Simulation summary

isolated Ru adatom on Cu(100) with 25% Co in the top layer
functional: transition-state theory on r2SCAN+rVV10 with PBEsol's prefactor
remark: not checked against measurements; the added element's arrangement is assumed
Γ_hop per path in the easiest direction at 25 °C: 8.5e-06 s⁻¹
Γ_hop per path in the easiest direction at 100 °C: 0.031 s⁻¹
Γ_hop per path in the easiest direction at 250 °C: 350 s⁻¹
Γ_hop per path in the easiest direction at 400 °C: 62000 s⁻¹